With r2SCAN+rVV10, we obtain for the reaction N-H* + SiMe2Cl2 → N-SiMe2Cl* + HCl (first ligand exchange) on β-Si₃N₄(0001) slab with 6.0 NH₂ and 6.0 NH surface sites per nm² (lateral cell size 1.50 nm²) (remark: not checked against measurements) an energy change on reactant adsorption (adsorbed minus separated) of -0.46 eV.
Calculations on an H atom (of a hydroxyl; nearest O at 0.987 and 1.75 Å; its O has Ga at 1.93 Å (which has 5 O), In at 2.23 Å (6 O)) at interstitial H (charge +1; as a hydroxyl; nearest metals Ga at 2.4 Å, In at 2.6 Å, Ga at 2.7 Å, Ga at 3.1 Å and Ga at 3.2 Å) in amorphous In-Ga-Zn-O (In:Ga:Zn = 3:2:1) with LAK on r2SCAN geometries (remark: such values missed their lab check, which had only other elements; a learned potential made the glass; includes a lasting rearrangement of the glass) yield a ²H quadrupolar coupling constant (C_Q) of 0.224 MHz and a quadrupolar asymmetry parameter η_Q of 0.10.
With HSE06 hybrid DFT, we obtain for a nearest-neighbor Ge_Al–Mg_Al pair in alpha-alumina (+1 charge state, S = 1/2, symmetry close to C1) (remark: HSE06, which gave the structure, may spread the hole too far) a combined contribution of all aluminum atoms to the net spin magnetisation of -0.02 electrons, a combined contribution of all germanium atoms to the net spin magnetisation of 0.00 electrons, a combined contribution of all magnesium atoms to the net spin magnetisation of 0.00 electrons and a combined contribution of all oxygen atoms to the net spin magnetisation of 1.01 electrons.
Calculations on an isolated 1.19 nm thick (111) slab of Ag (silver) (Fm3̄m, no. 225) (5 atomic planes, ordered array of 6.9 F adatoms per nm² on the upper surface) with r2SCAN meta-GGA yield a density of states at the Fermi energy per conductor atom of 0.270 states/(eV atom).
With PBEsol on r2SCAN+rVV10 geometries, we obtain for an M-phase (P21/c) HfO₂ (111) film with 6 layers of metal ions and vacuum on both sides (bare, Ti_Hf doping, 1 per 49 Å² cell, dopants in the first subsurface cation layer) (remark: not checked against measurements) an energy of solution of rutile TiO₂ with formation of monoclinic HfO₂ of 0.118 eV per Ti and a change in vacuum-level offset upon doping (face nearer the dopants minus far face) of 0.11 eV.
Calculations on Mn on Ti's site in tetragonal SrTiO3 (I4/mcm) (charge -1, spin 2, about C1 symmetry, nucleus: Ti with 6 O at 1.83 to 2.04 Å, 3.91 Å from the atom with the most spin) with DD-PBE0 on HSE06 geometries (remark: hardly checked against measurements for such a metal; some of the distortion may be the host's own) yield a ⁴⁷Ti Fermi contact term a_iso of -0.91 MHz and an axial component of the ⁴⁷Ti hyperfine tensor, (A∥ − a_iso)/2 of -0.24 MHz.
Calculations on the reaction Si-O + H2 → Si-H + H-O of one molecule with one Si-O bond in amorphous phase of ZrSiO₄ (product, representative 1.65 Å bond, attacked Si with 4 O neighbours, leaving O with 1 Si + 2 Zr neighbours at 98° and 139° to the bond) with r2SCAN+rVV10 (remark: a learned potential made the glass; the attacked bond doesn't fully break) yield a Bader charge on the attacked Si atom of 3.12 e, an AIM charge on the departing oxygen atom of -1.42 e, a q_Bader(attacking H of the molecule) of -0.68 e and a Bader charge on the transferred H atom of 0.65 e.
Calculations on HBr adsorbed on Si-terminated NbSi2(10-12) precovered with 6.5 Br per nm² (1.53 nm² cell) with rev-vdW-DF2 (remark: the surface itself rearranges) yield a Bader charge on the adsorbate (net) of -0.03 e, an adsorption-induced work function change of 0.16 eV and a highest adsorbate normal-mode frequency (harmonic approximation) of 2276 cm^-1.
Calculations on a Ni_Al center in Mo₃Al (Pm3̄n, no. 223) with r2SCAN meta-GGA yield a Bader charge on Ni of -0.57 e, a Ni site moment, m(Ni) of 0 μB, a relaxation volume ΔV_rel of -2.9 Å^3 and a nearest Ni–Mo separation of 2.73 Å.
Calculations on the gas-phase dissociation NiMe2(cod) → NiMe2 + cod (cod: 1,5-cyclooctadiene) with r2SCAN-D4//ωB97X-D3(BJ) (remark: not checked against measurements; a ground state's spin is unsure) yield a bond dissociation energy (BDE) at 0 K of 2.14 eV.
Calculations on the formation of AlCl₂* and Cl* from AlCl₃* on the Al/Co-terminated CoAl(110) slab at an initial coverage of 17.6 Co* per nm² (lateral cell area: 0.91 nm²) with RPBE//rev-vdW-DF2 (remark: may include the slab's own magnetism; no saddle was found on the path; the clean surface's value is doubtful; further bonds break past the saddle) yield an E_top − E_top(clean surface) for the proposed reaction path, both vs. gas phase of -0.18 eV.
Calculations on the insertion channel of the gas-phase SiHCl + SiH₂I₂ reaction leading to SiH₂ClSiHI₂ with CCSD(T)//ωB97X-D3(BJ) yield an enthalpy of reaction at 298 K of -192.6 kJ/mol.